{"formula": "isolated slab with 6 metal-atom layers built from bulk P42/nmc ZrO2 in the (001) orientation", "case": "indexed on a 3.6 × 3.6 × 5.2 Å cell, with 1 × (O replaced by NH) on each face per 26 Å² cell", "xc": "r²SCAN+rVV10", "remark": "not checked against measurements; sensitive to the arrangement of H; the k-mesh can miss a band edge", "mean IE of the two faces [eV]": 5.75, "electron affinity referenced to the mean vacuum level of the two surfaces [eV]": 2.72, "calculated bandgap energy (counting any surface states) [eV]": 3.03}
{"formula": "isolated slab with 12 metal-atom layers built from bulk P42/nmc HfO2 in the (001) orientation", "case": "indexed on a 3.6 × 3.6 × 5.2 Å cell, bare", "xc": "one-shot HSE06 on r²SCAN+rVV10 orbitals and geometries", "remark": "this method missed its lab check; the k-mesh can miss a band edge", "ionization energy from the bulk VBM averaged over both surfaces [eV]": 9.11}